DFT results

With DFT (PBEsol), we obtain for InGaAsSb (Pmm2, No. 25) (+3% biaxial strain in the (001) plane, other dimensions held) an average nearest-neighbor distance of 2.638 Å, a d_min(As–first shell) of 2.582 Å and a longest As bond length in the first coordination shell of 2.698 Å.
With DFT (PBEsol), we obtain for InGaPSb (R3m) (on the lattice of InGaAsSb) an average nearest-neighbor distance of 2.518 Å and an average distance from the P site to its 4 nearest neighbors of 2.568 Å.
With DFT (PBEsol), we obtain for ordered Sc0.6Al0.4N (R-3m, No. 166) (+4.5% shear strain between [1-100] and [0001]) an average nearest-neighbor distance of 2.087 Å, a d_min(Al–first shell) of 2.036 Å and a longest Al bond length in the first coordination shell of 2.128 Å.
Calculations on Li4TiH4 (I4/m, No. 87) with DFT (PBEsol) (remark: doubtful) yield an average nearest-neighbor distance of 1.924 Å and a c-axis length of 3.783 Å.